Simulation summary

GGA-PBEsol run on lanthanum iron oxide(112̄0) slab (No. 167), 10.9 Å slab finished: density of electronic states g(E) within roughly 0.2 eV on either side of the Fermi level = 0.523 states/eV per atom, spin polarization near the Fermi level = -73.32 %, highest spin magnetic moment among all atomic sites = 2.861 Bohr magnetons
r²SCAN+SOC run on C₂TiZr₂(010) slab (No. 12), 9.3 Å slab finished: density of electronic states g(E) within roughly 0.2 eV on either side of the Fermi level = 0.401 states/eV per atom